Simulation summary

Task: estimate the r2SCAN on r2SCAN+rVV10 geometries result for a surface Rh atom (bonded to 9 Rh, and to C of the adsorbate; 0.1 Å above the adsorbate-free surface's top heavy atom; one of 2 alike) beside intact adsorbed CH2 on bare Rh(111) slab (1.01 nm⁻² coverage) (remark: at best metastable, as a reacted form is lower).
Answer: ground-state QTAIM charge of Rh 0.06 e and Bader charge of Rh with the core hole (hole charge included) -0.07 e